Simulation summary

TASK predicts that an O vacancy near the interface of SiO2 on Si3N4 (model 2) (4.2 Å into the amorphous SiO2 from interface 1, at a site bonded to 2 Si) (remark: one site in one model; shallow levels aren't counted) has a charge state stable throughout the band gap of amorphous Si3N4 of 0.00 e.
RPBE on r2SCAN geometries predicts that vacancy-assisted cobalt migration in ZrC [Fm-3m] (substitutional on the C site, paired with a C vacancy, chemical potentials limited by the elemental phases or spontaneous vacancy formation, competing compounds neglected) (remark: the same calculation in r2SCAN missed its lab check; diffusion in real samples may be far faster) has an activation energy of diffusion with equilibrium vacancies, Zr-rich of 1.56 eV and an activation energy of diffusion with equilibrium vacancies, C-rich of 2.43 eV.
HSE06 on r2SCAN+rVV10 geometries predicts that polar orthorhombic (Pca21) ZrO2 with Mg on 6.25% of the cation sites and Mo on 6.25% of the cation sites (stress-free, one quasi-random Zr28Mg2Mo2O64 cell, uniform polarization reversal with oxygen crossing the cation planes, through Pbcm) (remark: not checked against measurements) has a switching barrier E_b of 141.5 meV per formula unit.
r2SCAN gives an In atom (bonded to 5 O; 3.78 Å from the defect) at an O vacancy holding one H (charge -1; as H on metal; the missing O was bonded to 4 In; nearest metals In at 1.7 Å, In at 2.4 Å, In at 2.4 Å, In at 2.8 Å and Zn at 3.4 Å) in amorphous In-Zn-O with In:Zn = 5:1 (remark: not checked against measurements; a learned potential made the glass; metals trap two of the electrons, and in HSE06 such forms are almost never as stable as charge +1; without the cell's charged background, about 0.2 eV higher per unit of positive charge; with the core hole its sign may differ) a ΔE_B(In 1s, initial state) with respect to the pristine-film In average of 0.12 eV and an initial-state chemical shift of the In 1s XPS binding energy from the same atom's defect-free value of -0.03 eV.
r2SCAN+rVV10//rev-vdW-DF2 predicts that the sublimation 1/2 Mg2(C8H17N2)4(s) → MgC16H34N4(g) (C8H17N2 has SMILES CC[N-]C(C)=NC(C)(C)C) (molecular solid, space group P21/c, 4 f.u. per primitive cell, ordered approximation to the disordered crystal) (remark: the same calculation in rev-vdW-DF2 missed its lab check on differences between like compounds) has a static sublimation energy without vibrational contributions of 151.7 kJ mol⁻¹ and a sublimation enthalpy at 298 K from the static energy with a −2RT correction of 146.7 kJ mol⁻¹.
HSE06 (relaxed in HSE06) predicts that chlorine incorporated in place of oxygen in an amorphous Ga-Zn-O network (Ga-to-Zn ratio of 1 to 1) (at the oxygen site bound to gallium at 1.84 and 1.86 Å and to zinc at 1.94 Å before defect formation) (remark: a learned potential made the glass; not checked against measurements; one site in one model; one of its charges may have a lower form; includes a lasting rearrangement of the glass) has a (-1/+1) charge transition level below the CBM of -0.24 eV.
r2SCAN gives an O vacancy in the interfacial region of orthorhombic Hf0.5Zr0.5O2(100) on amorphous SiO2 (1.8 Å into the orthorhombic Hf0.5Zr0.5O2 from interface 1, total charge +2, reaction: H in the O vacancy + H on a nearby anion → the vacancy + H2) (remark: one path at one site in one model; may include a change elsewhere in the stack; the reactants have a lower arrangement; not checked against measurements) an E_a,fwd of 0.25 eV and an energy of reaction (final minus initial state) of -2.96 eV.
HSE06 gives the Zr_Y–Ge_Y center in C-type Y2O3 (charge +1, spin 1/2, on the Y site with 6 O at a mean 2.28 Å and the Y site with 6 O at a mean 2.28 Å, about C1 symmetry, nucleus: Zr with 6 O at 2.00 to 2.21 Å, part of the defect, 3.87 Å from the atom with the most spin) (remark: this charge is never the stable one; the isotropic part is numerically unsure by about 3 MHz; the isotropic part lacks core polarization) a ⁹¹Zr principal hyperfine coupling constant of smallest magnitude of 1.11 MHz, a ⁹¹Zr hyperfine interaction tensor eigenvalue of second-largest magnitude of 1.37 MHz and a zirconium-91 principal hyperfine coupling (largest in magnitude) of 1.90 MHz.
r2SCAN+rVV10 predicts that the reaction Si-O + HF → Si-F + H-O of one molecule with one Si-O bond in glassy Y2Si2O7 (typical-bond average, N = 2) (remark: barely checked against measurements; a learned potential made the glass; probably about 0.2 eV too low, to judge by coupled cluster on molecules; the search is unsure in glasses with a metal; many such bonds gave no path; at some sites a higher saddle may lie on the way; at some sites the H passes by way of another atom) has a saddle-point energy (isolated molecule + pristine glass taken as zero) of 1.22 eV.
r2SCAN ΔSCF on r2SCAN+rVV10 geometries gives a C atom (bonded to H and 2 C, and to 3 Co of the surface; one of 2 alike) of intact adsorbed Mo(C6H6)2 on clean Co(0001) (adsorbed at an areal density of 1.19/nm²) (remark: not checked against measurements; partly dissociated, with a bond stretched by over 18%) a core-level C 1s binding-energy shift (relative to C bonded to H, 2 C and Mo in gaseous Mo(C6H6)2, after adding the adsorbate-free surface's work function) of -0.33 eV, an initial-state part of the C 1s shift (relative to C bonded to H, 2 C and Mo in gaseous Mo(C6H6)2, after adding the adsorbate-free surface's work function) of 2.17 eV and a final-state (screening) part of the C 1s shift (relative to C bonded to H, 2 C and Mo in gaseous Mo(C6H6)2, after adding the adsorbate-free surface's work function) of -2.50 eV.
r2SCAN+rVV10//rev-vdW-DF2 gives H atom transfer from adsorbed AlH2F to the Al-terminated NiAl(100) surface, leaving AlHF* (remark: the same calculation in rev-vdW-DF2 missed its lab check) an E_TS − E_IS, with the adsorbed reactant as initial state of 0.50 eV and a transition-state energy referenced to the vapor-phase reactant of -2.43 eV.
PBEsol on HSE06 geometries predicts that the Sn_Si–P_Si center in α-quartz SiO2 (charge 0, spin 1/2, about C1 symmetry, nucleus: Si with 4 O at 1.59 to 1.63 Å, 3.34 Å from the atom with the most spin) has an integrated spin magnetization in the atom's Voronoi volume of 0.005 electrons.
r2SCAN on HSE06 geometries predicts that the point defect Pt_Zr in baddeleyite (ZrO2) (charge -1, spin 1/2, about C1 symmetry, nucleus: Pt with 6 O at 1.98 to 2.29 Å, part of the defect and with the most spin) (remark: transition-metal guests' couplings missed their lab check; this charge is never the stable one; much of the isotropic part may be the PAW potential's error; the orbital term is left out, and may be large; in a test radical the isotropic part was over 25% off the all-electron value) has a ¹⁹⁵Pt isotropic hyperfine constant of 650 MHz.
DD-r2SCAN predicts that Sr on Hf's site next to a vacancy of O in monoclinic HfO2 [P21/c] (on the O site with 3 Hf neighbours at a mean 2.08 Å, net spin 0 μB at charge +2 and 1 μB at charge +1, in a metastable form at charge +1) (remark: one charge is never the lowest (negative U); from an extrapolated curve; such barriers missed their lab check, and real ones can be far lower) has a classical activation energy for electron capture at charge +2, from the CC diagram of 0.23 eV.
r2SCAN+rVV10 + transition-state theory with a kT/h prefactor predicts that near-interface trivalent germanium (two Ge back bonds, one O back bond), GeO2 on Ge(001) (0.9 Å into the Ge from interface 1, total charge 0, reaction: Ge-H + NH3 → Ge-NH2 + H2) (remark: one path at one site in one model; the bonds that change differ from those named; an end point may not be fully relaxed; may include a change elsewhere in the stack; more than one step, with one saddle converged; not checked against measurements) has a zero-point-corrected log10 of the reverse reaction rate in s⁻¹ at 125 °C of -11.1 and a zero-point-corrected log10 of the reverse reaction rate in s⁻¹ at 400 °C of -1.0.
r2SCAN gives AlSb [F-43m] (under (111)[1-10] shear, all other stress components relaxed) (remark: on a k-mesh that may miss the band edges) a calculated band-gap energy under 0% shear deformation of 1.50 eV, a calculated band-gap energy under 1.4% shear deformation of 1.41 eV, a calculated band-gap energy under 3.5% shear deformation of 1.27 eV, a calculated band-gap energy under 7% shear deformation of 1.02 eV, a calculated band-gap energy under 10.5% shear deformation of 0.75 eV and a calculated band-gap energy under 14% shear deformation of 0.48 eV.
ωB97M-V//ωB97X-D3(BJ) gives gaseous MgCp(NEt2) (name: (cyclopentadienyl)(diethylamido)magnesium) (remark: the ion is at best metastable) a Mg 3s character of the excess-electron orbital in the relaxed anion of 56 %, a weight of the relaxed anion's excess-electron orbital outside the span of the occupied free-atom shells of 32 % and a r_rms (added-electron orbital, anion at its optimized geometry) of 2.8 angstrom.
rev-vdW-DF2 gives an ordered monolayer of the amine C12H27N (R-NH2 → RNH2*, R = dodecyl) on uncoated ZrN(100) substrate (1-molecule cell, 3.18 molecules/nm²) (remark: this kind of calculation missed its lab check; such tilts were far too large) an off-normal tilt of the molecular chains of 58 deg.
r2SCAN+rVV10//rev-vdW-DF2 predicts that the dissociation of adsorbed WBr5 into adsorbed WBr4 and Br on H-covered, Si-terminated tetragonal WSi2(112) (7.2 H nm⁻²) (A = 1.24 nm²) (remark: the same calculation in rev-vdW-DF2 missed its lab check on clean surfaces' barriers; the layer rearranges into a higher form than its reference, and a lower one may exist; the top lies below the separated reactants or products) has an E_TS − E_IS, with the adsorbed reactant as initial state of -0.31 eV and a ΔΔE_TS (covered − clean, each vs. gas phase) of 1.50 eV.
PBE0-D3(BJ) on r2SCAN+rVV10 geometries predicts that the reaction Si-CH3 + HBr → Si-Br + CH4 of one molecule with one Si-CH3 bond in porous carbon-doped oxide (SiCOH) with a methyl-to-silicon ratio of 2:3 (Si27C18O45H54 supercell) (one bond chosen as representative, 1.84 Å long, coordination 3 O + 1 C at the attacked Si and 3 H + 1 Si at the leaving C, angles to the bond at that C 110°, 110°, 112°) (remark: the same calculation in r2SCAN+rVV10 missed its lab check on reaction energies; the glass is a bond-switching model) has a ΔE_rxn (vs. free molecule + empty glass, by-product removed to the gas phase, negative = favourable) of -0.95 eV.
PBEsol predicts that a random distribution of Si on the Al sublattice of AlRh [Pm-3m] (Al-site fraction 12%, overall site fraction 6.1/100) has a root-mean-square displacement of atoms from their ideal lattice positions of 0.04 angstrom and a largest principal strain against the perfect crystal at equal volume, in any cell, uncertain by up to 2 points of 0.4 %.
PBEsol predicts that a single W adatom on Ge-substituted Mo(110) (Ge in 1/4 of the top layer) (remark: not checked against measurements; the added element's arrangement is assumed) has a minimum activation energy for surface diffusion by hopping of 1.057 eV and an exchange-mechanism migration barrier of the adatom at the surface of 0.374 eV.
rev-vdW-DF2 predicts that the band of the scissor of NH2 bonded to Si (the lower in wavenumber of 2 such; 2 modes per cell) at the reacting site after the step Ru(chd)(CO)3 → Ru(chd)(CO)2* + CO (chd = 1,3-cyclohexadiene) on (0001)-oriented β-Si3N4 with 6.0 NH2 and 6.0 NH surface species per nm² (simulation cell of 1.5 nm²) (remark: such values missed their lab check in r2SCAN+rVV10; the product may have lower forms) has an intensity-weighted band center in the harmonic approximation of 1480 cm^-1.
harmonic transition-state theory on optB88-vdW//rev-vdW-DF2 predicts that the reaction Ru(C2H5)Cp(CO)2* → RuCp(CO)2* + C2H5* on Ru(0001) precovered with 5.0 C2H5 per nm² (1.59 nm² cell) (remark: the same calculation in rev-vdW-DF2 missed its lab check on clean surfaces' barriers; the layer rearranges into a higher form than its reference, and a lower one may exist; the search may have missed a lower arrangement of the layer; may be too fast, as any rise to the separated fragments isn't counted) has a log₁₀ of the forward rate constant k_f (s⁻¹) at 200 °C of 6.4, a log₁₀ of the forward rate constant k_f (s⁻¹) at 300 °C of 7.8 and a log₁₀ of the forward rate constant k_f (s⁻¹) at 400 °C of 8.8.
RPBE//rev-vdW-DF2 gives the reaction SiH3CH3* → CH3* + SiH3* on Ni/Si-terminated NiSi(111) precovered with 2.6 PF3 per nm² (A = 1.16 nm²) a reverse reaction barrier with respect to separately adsorbed products of 2.89 eV and a transition-state energy referenced to the vapor-phase reactant of 2.20 eV.
HSE06 ΔSCF on r2SCAN geometries predicts that a metal with a share of the trapped electrons at an O vacancy holding one H (charge -1; with two electrons trapped on metals) in a-InGaZnO4 (low density, 5.24 g/cc) (remark: not checked against measurements; a learned potential made the glass; without the cell's charged background, about 0.2 eV higher per unit of positive charge; some sites may ionize in a larger cell; some sites include a lasting rearrangement of the glass; most sites are probably less stable than at charge +1) has an avg. ΔBE(In 3d) (28 In sites, vs. mean In BE of the defect-free film) of -0.50 eV, an In 3d BE shift vs. the defect-free film's In mean (lowest of 28 In sites) of -1.45 eV, an In 3d binding energy minus its mean over In atoms in the defect-free film, highest of 28 sites where the atom in question is In of 0.48 eV and an In 3d XPS binding-energy shift from the element's average in the defect-free film (mean over the 12 sites 4-fold coordinated by O) of -0.65 eV.
PBE0-D3(BJ)/SMD//B3LYP-D4 predicts that the oxidative attack of H2O2 on the In–P bond of the In(OH)2(H2O)–PH2 cluster model of InP in water (multistep oxidation in 1 M etchant with 6 extra explicit solvent waters) (remark: this method missed its lab check; includes the metal's uptake of water; the metal may hold too few waters) has a ΔG of the reactant complex vs. separated reactants (25 °C) of -26.1 kJ mol⁻¹, a Gibbs energy change at 25 °C on going from the separated reactants to transition state 1 (In-O formation accompanied by 2 H transfers) of 11.2 kJ mol⁻¹, an intermediate free energy referenced to the free reactants (bond not yet broken, entering group other than water bonded to the metal, 25 °C) of -7.7 kJ mol⁻¹, a Gibbs free energy of TS2 (P–O bond formation, In–P and O–O bond cleavage) relative to the separated reactants at 25 °C of 84.2 kJ mol⁻¹ and a ΔG(separated reactants → product complex) at 25 °C of -320.0 kJ mol⁻¹.
r2SCAN+rVV10 gives the reaction Si-O + H2S → Si-SH + H-O of one molecule with one Si-O bond in B- and P-doped silica glass with B:P:Si = 3:2:14 (simulated as Si28B6P4O75) (at one 1.66 Å bond selected for a low transition-state energy, attacked Si coordinated by 4 O, leaving O by 1 P and 1 Si, Si–O–P angle 123°) (remark: barely checked against measurements; the glass is a bond-switching model; other bonds change too; probably about 0.2 eV too low, to judge by coupled cluster on molecules; includes a lasting rearrangement of the glass) a saddle-point energy (isolated molecule + pristine glass taken as zero) of 0.98 eV.
HSE06 gives the Cl_O–Cl_O center in sapphire (Al2O3) (lowest-energy structure taken separately for each charge) (remark: not checked against measurements) a lowest diagonal component of the elastic dipole tensor in its principal axes, for charge state +2 and a Fermi level at the valence band edge (positive if it swells the crystal) of 28.0 eV, a P_2 (principal elastic dipole components ordered P_1 ≤ P_2 ≤ P_3, positive = expansive), q = +2, E_F = E_VBM of 33.8 eV and a largest principal value of the elastic dipole tensor in charge state +2 with the Fermi level at the VBM (positive for lattice expansion) of 57.4 eV.
LAK on r2SCAN geometries predicts that an O atom (bonded to 1 In and 2 Ga; 3.51 Å from the defect) at an O vacancy with one H 3.3 Å away (charge -1; as H on metal; the missing O was bonded to 1 In and 2 Ga; the metals nearest to the vacant site are In at 1.5 Å, Ga at 1.7 Å, Ga at 2.7 Å, Ga at 3.5 Å and In at 3.7 Å) in amorphous In-Ga-O with In:Ga = 1:1 (remark: such values missed their lab check; a learned potential made the glass; metals trap two of the electrons, and in HSE06 such forms are almost never as stable as charge +1) has a C_Q(¹⁷O) of 4.17 MHz.
harmonic transition-state theory on r2SCAN+rVV10//rev-vdW-DF2 predicts that the reaction HfCp2(NH)* → HfCp(NH)* + (Cp)* on Hf/N-terminated HfN(100) (remark: the same calculation in rev-vdW-DF2 missed its lab check on barriers) has a log10 of the backward rate constant in site⁻¹ s⁻¹ at 300 °C and unit coverages of 7.6.
LAK with a full core hole on r2SCAN geometries gives an O atom (neighbours Ga at 1.85 Å (which has 4 O), Zn at 2.07 Å (5 O), In at 2.09 Å (5 O); 2.43 Å from the defect) at an O vacancy (charge +2; the missing O was bonded to 1 In and 2 Ga; nearest metals Ga at 2.4 Å, In at 2.5 Å, Ga at 2.5 Å, Zn at 2.9 Å and Zn at 3.3 Å) in amorphous oxide with a metal composition of In:Ga:Zn = 1:3:2 (1 eV line broadening, absolute energy scale set by the measured peak of ZnO) (remark: such values missed their lab check; a learned potential made the glass) a photon energy at which the O K-edge absorption cross section first reaches 0.25 Mb of 531.50 eV, a centroid energy of the O K-edge absorption spectrum between 528 and 548 eV of 538.28 eV, a photon energy of the 1st of 3 absorption maxima at the oxygen K edge of 533.6 eV, an O K-edge absorption peak energy (2nd of 3 peaks) of 535.1 eV and an O K-edge XAS peak energy E_peak (3rd of 3) of 539.4 eV.